Compound	System	Theory	Remark	Result
α-cristobalite SiO2(101) with 4.9 single silanols per nm²	reaction O-Fe(C5H5)* + NH3 → O-Fe(NH2)* + CpH (co-reactant's ligand exchange; following O-H* + FeCp2 → O-Fe(C5H5)* + CpH; the grafted Fe is bonded to one O and one OH of the surface), 1.63 nm² cell	transition-state theory on HSE06-D3(BJ)//r2SCAN+rVV10	r2SCAN+rVV10 missed its lab check on barriers; a lower path may exist; the products lie above the transition state	log rate (base 10, s⁻¹ per free site) with the gas at 1 Torr as the initial state, at 200 °C -3.6; log rate (base 10, s⁻¹ per free site) with the gas at 1 Torr as the initial state, at 300 °C -2.6; log rate (base 10, s⁻¹ per free site) with the gas at 1 Torr as the initial state, at 400 °C -1.9; log10 of the rate constant in s⁻¹ from the adsorbed state at 100 °C -6.7; log10 of the rate constant in s⁻¹ from the adsorbed state at 200 °C -2.7; log10 of the rate constant in s⁻¹ from the adsorbed state at 300 °C -0.1
Ge(110) covered by 1 ML H (one per top Ge atom)	etch step Br2(g) → Br (held as an anion, near the surface but with no covalent bond to it) + Br (on the site's own Ge and its neighbour Ge), with the surface's Ge-Ge parted (the first reaction of Br2 near the Ge-Ge back bond of (*Ge)(*GeH)2GeBr), cell area 1.36 nm²	transition-state theory on HSE06-D3(BJ)//r2SCAN+rVV10	r2SCAN+rVV10 missed its lab check on barriers; a lower path may exist; another bond may react more easily	lg(r/s⁻¹) per free surface site at 25 °C, starting from the gas at a pressure of 1 Torr -7.2; lg(r/s⁻¹) per free surface site at 250 °C, starting from the gas at a pressure of 1 Torr -3.2; lg(r/s⁻¹) per free surface site at 600 °C, starting from the gas at a pressure of 1 Torr -1.0; log10 of the rate constant (s⁻¹) from the adsorbed state at 25 °C -3.0; log10 of the rate constant (s⁻¹) from the adsorbed state at 250 °C 3.6; log10 of the rate constant (s⁻¹) from the adsorbed state at 600 °C 7.1
amorphous Si3N4 with 4.3 F and 4.3 NH per nm²	etch step (*N)SiF3 + CH3F(g) → *N(CH3) + SiF4(g) (CH3F breaking the last Si-N back bond; once the site has reacted with 2 HF), at the Si that starts bonded to F at 1.57, F at 1.58, F at 1.58 and N at 1.67 Å, whose 1.67 Å bond breaks, 1.16 nm² cell	transition-state theory on HSE06-D3(BJ)//r2SCAN+rVV10	r2SCAN+rVV10 missed its lab check on barriers; its edge-sharing tetrahedra may be unusually reactive; one patch of a glass that a learned potential made; one site of one small amorphous model; the surface is metastable, as it has a lower form	log10 of the rate of passage through the TS in s⁻¹ per free site from the gas-phase reactant at 1 Torr and 25 °C -42.6; log10 of the rate of passage through the TS in s⁻¹ per free site from the gas-phase reactant at 1 Torr and 250 °C -23.8; log10 of the rate of passage through the TS in s⁻¹ per free site from the gas-phase reactant at 1 Torr and 600 °C -13.5; log10 of the rate constant in s⁻¹ for reaction from the adsorbed state at 25 °C -38.6; log10 of the rate constant in s⁻¹ for reaction from the adsorbed state at 250 °C -17.5; log10 of the rate constant in s⁻¹ for reaction from the adsorbed state at 600 °C -6.2
F-terminated m-HfO₂(-111) (18.3 F nm⁻²)	ligand transfer F* + SiFCl3 → Cl* + SiF2Cl2, which hands Cl to a top Hf atom (originally bonded to 5 F and 3 O), cell area 1.31 nm²	transition-state theory on rev-vdW-DF2//r2SCAN+rVV10	r2SCAN+rVV10 missed its lab check on barriers; the barrier may be largely the molecule's release from another site; the products lie above the transition state; the starting site has a lower form; the surface is metastable, as it has a lower form	lg(r/s⁻¹) per free surface site at 150 °C, starting from the gas at a pressure of 1 Torr -9.4; lg(r/s⁻¹) per free surface site at 250 °C, starting from the gas at a pressure of 1 Torr -7.6; lg(r/s⁻¹) per free surface site at 350 °C, starting from the gas at a pressure of 1 Torr -6.4; log10 of the rate constant (s⁻¹) from the adsorbed state at 150 °C -1.4; log10 of the rate constant (s⁻¹) from the adsorbed state at 250 °C 1.1; log10 of the rate constant (s⁻¹) from the adsorbed state at 350 °C 2.8
(2×1) Si(100) with Cl on every dimer atom, one each	etch step (*Si)2(*SiCl)SiCl + H(g) → (*Si)(*SiCl)SiHCl + *Si• (H• breaking the Si-Si back bond), cell area 1.18 nm²	transition-state theory on RPBE//r2SCAN+rVV10	r2SCAN+rVV10 missed its lab check on barriers; semilocal DFT tends to lower or remove radicals' barriers; the saddle may be that of another motion	lg(r/s⁻¹) per free surface site at 25 °C, starting from the gas at a pressure of 1 Torr 2.4; lg(r/s⁻¹) per free surface site at 250 °C, starting from the gas at a pressure of 1 Torr 3.7; lg(r/s⁻¹) per free surface site at 600 °C, starting from the gas at a pressure of 1 Torr 4.4
a-Si₂N₂O with coverages of 1.7 nm⁻² for NH₂, 3.4 nm⁻² for OH and 3.4 nm⁻² for NH	etch step (*N)(*O)2SiF + HCl(g) → (*N)(*O)SiClF + *OH (HCl breaking the Si-O back bond), reacting Si (pre-reaction bonds Si–F 1.59, Si–O 1.62/1.62, Si–N 1.70 Å), 1.62 Å bond broken, 1.18 nm² slab cell	transition-state theory on r2SCAN+rVV10	this method missed its lab check on barriers; its edge-sharing tetrahedra may be unusually reactive; one patch of a glass that a learned potential made; one site of one small amorphous model; the surface is metastable, as it has a lower form	log10 of the rate of passage through the TS in s⁻¹ per free site from the gas-phase reactant at 1 Torr and 25 °C -8.7; log10 of the rate of passage through the TS in s⁻¹ per free site from the gas-phase reactant at 1 Torr and 250 °C -4.1; log10 of the rate of passage through the TS in s⁻¹ per free site from the gas-phase reactant at 1 Torr and 600 °C -1.5
otherwise clean GaN(10-10) surface with a lone In atom in the nearest same-kind top site that isn't bonded to the site	reaction NH3(g) + CH3* → NH2* + CH4(g) (exchange with a surface group; the molecule's H atom bonds to the surface group's C atom, and the rest of the molecule stays on the surface) at a surface Ga atom, next to an H-covered N atom, in-plane cell area 1.32 nm²	transition-state theory on r2SCAN+rVV10	not checked against measurements; a higher saddle may lie on the way; the barrier may be largely the molecule's release from another site; the saddle may be that of another motion	log rate (base 10, s⁻¹ per free site) with the gas at 1 Torr as the initial state, at 700 °C 3.1; log rate (base 10, s⁻¹ per free site) with the gas at 1 Torr as the initial state, at 900 °C 3.2; log rate (base 10, s⁻¹ per free site) with the gas at 1 Torr as the initial state, at 1100 °C 3.2; log10 of the rate constant in s⁻¹ from the adsorbed state at 700 °C 6.5; log10 of the rate constant in s⁻¹ from the adsorbed state at 900 °C 7.9; log10 of the rate constant in s⁻¹ from the adsorbed state at 1100 °C 8.9
hydrogen-terminated diamond(100) (2×1), a single H on every dimer atom	etch step (*C)CH3 + H(g) → *C• + CH4(g) (H• breaking the last C-C back bond; once the site has reacted with 2 H2), cell area 1.01 nm²	transition-state theory on r2SCAN+rVV10	this method missed its lab check on barriers; semilocal DFT tends to lower or remove radicals' barriers	lg(r/s⁻¹) per free surface site at 25 °C, starting from the gas at a pressure of 1 Torr 0.1; lg(r/s⁻¹) per free surface site at 250 °C, starting from the gas at a pressure of 1 Torr 2.5; lg(r/s⁻¹) per free surface site at 600 °C, starting from the gas at a pressure of 1 Torr 3.8
adsorbate-free amorphous Al₂O₃	etch step NF3(g) → 2 F (each on 1 Al) + NF (on 2 Al and 2 O), with the surface's Al-O formed, and Al-O parted (NF3 breaking its N-F bond), in-plane cell area of 1.11 nm²	transition-state theory on HSE06-D3(BJ)//r2SCAN+rVV10	not checked against measurements; one patch of a glass that a learned potential made	log10 of the rate of passage through the TS in s⁻¹ per free site from the gas-phase reactant at 1 Torr and 25 °C 1.6; log10 of the rate of passage through the TS in s⁻¹ per free site from the gas-phase reactant at 1 Torr and 250 °C 1.5; log10 of the rate of passage through the TS in s⁻¹ per free site from the gas-phase reactant at 1 Torr and 600 °C 1.7; log10 of the rate constant in s⁻¹ for reaction from the adsorbed state at 25 °C 6.8; log10 of the rate constant in s⁻¹ for reaction from the adsorbed state at 250 °C 9.2; log10 of the rate constant in s⁻¹ for reaction from the adsorbed state at 600 °C 10.5
otherwise H-covered 3C-SiC(001)-2×1	reaction H(g) + SiH2Cl* → SiH2* + HCl(g) (abstraction by a radical) at a surface Si atom, a neighbouring Si bears H, 1.52 nm² cell	transition-state theory on rev-vdW-DF2//r2SCAN+rVV10	r2SCAN+rVV10 missed its lab check on barriers	log rate (base 10, s⁻¹ per free site) with the gas at 1 Torr as the initial state, at 1100 °C 4.9; log rate (base 10, s⁻¹ per free site) with the gas at 1 Torr as the initial state, at 1350 °C 5.1; log rate (base 10, s⁻¹ per free site) with the gas at 1 Torr as the initial state, at 1600 °C 5.2
F-terminated m-ZrO₂(-111) (18.0 F nm⁻²)	ligand transfer F* + SiCl(CH3)3 → Cl* + SiF(CH3)3, which hands Cl to a top Zr atom (originally bonded to 5 F and 3 O), cell area 1.33 nm²	transition-state theory on ωB97M-V//r2SCAN+rVV10	r2SCAN+rVV10 missed its lab check on barriers; a lower path may exist; the products lie above the transition state; the starting site has a lower form; the surface is metastable, as it has a lower form	lg(r/s⁻¹) per free surface site at 150 °C, starting from the gas at a pressure of 1 Torr -6.3; lg(r/s⁻¹) per free surface site at 250 °C, starting from the gas at a pressure of 1 Torr -5.1; lg(r/s⁻¹) per free surface site at 350 °C, starting from the gas at a pressure of 1 Torr -4.3; log10 of the rate constant (s⁻¹) from the adsorbed state at 150 °C -1.9; log10 of the rate constant (s⁻¹) from the adsorbed state at 250 °C 0.6; log10 of the rate constant (s⁻¹) from the adsorbed state at 350 °C 2.3
otherwise H-terminated Ge(001)-(2×1)	reaction SiH2Cl2(g) → SiH2Cl* + Cl* (dissociative adsorption; SiH2Cl goes to the Ge atom and Cl to the Ga atom) at the two atoms of one dimer (bare Ge and bare Ga), surface supercell of 2.56 nm²	transition-state theory on r2SCAN+rVV10	this method missed its lab check on barriers	log rate (base 10, s⁻¹ per free site) with the gas at 1 Torr as the initial state, at 300 °C 0.4; log rate (base 10, s⁻¹ per free site) with the gas at 1 Torr as the initial state, at 400 °C 0.6; log rate (base 10, s⁻¹ per free site) with the gas at 1 Torr as the initial state, at 500 °C 0.8; log10 of the rate constant in s⁻¹ from the adsorbed state at 300 °C 7.6; log10 of the rate constant in s⁻¹ from the adsorbed state at 400 °C 8.3; log10 of the rate constant in s⁻¹ from the adsorbed state at 500 °C 8.8
Si0.5Ge0.5(100), with OH on each dimer's Si and H on its Ge, on alternate sides of the row	etch step (*GeH)(*Si)2Si(OH) + HF(g) → (*GeH)(*Si)2SiF + H2O(g) (HF replacing OH), at the Si that starts bonded to O at 1.66, Si at 2.35, Si at 2.36 and Ge at 2.47 Å, whose 1.66 Å bond breaks, 1.22 nm² cell	transition-state theory on HSE06-D3(BJ)//r2SCAN+rVV10 with a CCSD(T) cluster correction	r2SCAN+rVV10 missed its lab check on barriers; one random arrangement of the alloy	log10 of the rate of passage through the TS in s⁻¹ per free site from the gas-phase reactant at 1 Torr and 25 °C -10.3; log10 of the rate of passage through the TS in s⁻¹ per free site from the gas-phase reactant at 1 Torr and 250 °C -5.0; log10 of the rate of passage through the TS in s⁻¹ per free site from the gas-phase reactant at 1 Torr and 600 °C -2.1; log10 of the rate constant in s⁻¹ for reaction from the adsorbed state at 25 °C -9.8; log10 of the rate constant in s⁻¹ for reaction from the adsorbed state at 250 °C -0.4; log10 of the rate constant in s⁻¹ for reaction from the adsorbed state at 600 °C 4.5
clean m-WO₃(001)	etch step CH2F2(g) → CH2F (on 1 O) + F (on 1 W) (CH2F2 breaking its C-F bond), cell area 1.08 nm²	transition-state theory on r2SCAN+rVV10	not checked against measurements	lg(r/s⁻¹) per free surface site at 25 °C, starting from the gas at a pressure of 1 Torr -12.5; lg(r/s⁻¹) per free surface site at 250 °C, starting from the gas at a pressure of 1 Torr -6.8; lg(r/s⁻¹) per free surface site at 600 °C, starting from the gas at a pressure of 1 Torr -3.6; log10 of the rate constant (s⁻¹) from the adsorbed state at 25 °C -11.2; log10 of the rate constant (s⁻¹) from the adsorbed state at 250 °C -1.4; log10 of the rate constant (s⁻¹) from the adsorbed state at 600 °C 3.9